Simulation summary

Q: What does DD-PBE0 on HSE06 geometries give for Au on Hf's site in monoclinic HfO2 (P21/c) (charge 0, spin 1/2, about C1 symmetry, nucleus: O with 2 Hf at 2.07 to 2.10 Å and 1 O at 2.36 Å, with the most spin) (remark: this charge is never the stable one)?
A: The a_iso(¹⁷O) is -43.1 MHz, the ¹⁷O anisotropic HFCC A_aniso (A∥ = A_iso + 2A_aniso) is -117 MHz, the ¹⁷O CQ is -13.0 MHz and the local spin population from Voronoi analysis is 0.767 electrons.

Q: What does DD-PBE0 on HSE06 geometries give for B on Si's site next to P on Si's site in α-quartz SiO2 (P3221) (charge +1, spin 1/2, about C1 symmetry, nucleus: O with 1 B at 1.46 Å and 1 Si at 1.67 Å, 2.17 Å from the atom with the most spin)?
A: The a_iso(¹⁷O) is -72.6 MHz, the ¹⁷O anisotropic HFCC A_aniso (A∥ = A_iso + 2A_aniso) is -73.6 MHz, the ¹⁷O CQ is 7.87 MHz and the local spin population from Voronoi analysis is 0.440 electrons.